{"formula": "B19 MoIr", "sg": "Pmma", "case": "dilute Sc solute", "xc": "r²SCAN", "Sc solution enthalpy [eV]": -0.49, "Sc dissolution enthalpy under solute-saturated conditions [eV]": 1.35, "ΔV_rel(Sc) [Å^3]": 3.8}
{"formula": "V₈C₇", "sg": "P4₃32", "case": "Sc as a dilute alloying solute", "xc": "r²SCAN", "Sc solution enthalpy [eV]": -0.94, "Sc dissolution enthalpy under solute-saturated conditions [eV]": 0.45, "ΔV_rel(Sc) [Å^3]": 5.8}
{"formula": "Zr₈C₃N₄", "sg": "C2/m", "case": "Sc as a dilute alloying solute", "xc": "r²SCAN", "Sc solution enthalpy [eV]": -0.67, "Sc dissolution enthalpy under solute-saturated conditions [eV]": 0.35, "ΔV_rel(Sc) [Å^3]": -1.2}
{"formula": "FeB-type titanium monosilicide", "sg": "Pnma", "case": "Sc as a dilute alloying solute", "xc": "r²SCAN", "Sc solution enthalpy [eV]": -1.30, "Sc dissolution enthalpy under solute-saturated conditions [eV]": 0.39, "ΔV_rel(Sc) [Å^3]": 5.8}
{"formula": "CsCl-type RuSi", "sg": "Pm-3m", "case": "dilute Sc solute", "xc": "r²SCAN", "Sc solution enthalpy [eV]": -2.40, "Sc dissolution enthalpy under solute-saturated conditions [eV]": -0.05, "ΔV_rel(Sc) [Å^3]": 5.4}
{"formula": "Ta₂Mo₂C₃", "sg": "C2/m", "case": "Sc as a dilute alloying solute", "xc": "r²SCAN", "Sc solution enthalpy [eV]": -2.18, "Sc dissolution enthalpy under solute-saturated conditions [eV]": 0.06, "ΔV_rel(Sc) [Å^3]": 0.7}
{"formula": "TiW3", "sg": "Fm-3m", "case": "dilute Sc solute", "xc": "r²SCAN", "Sc solution enthalpy [eV]": 0.86, "Sc dissolution enthalpy under solute-saturated conditions [eV]": 0.86, "ΔV_rel(Sc) [Å^3]": 4.8}
{"formula": "TiIrSi", "sg": "Pnma", "case": "Sc as a dilute alloying solute", "xc": "r²SCAN", "Sc solution enthalpy [eV]": -2.08, "Sc dissolution enthalpy under solute-saturated conditions [eV]": 0.16, "ΔV_rel(Sc) [Å^3]": 3.9}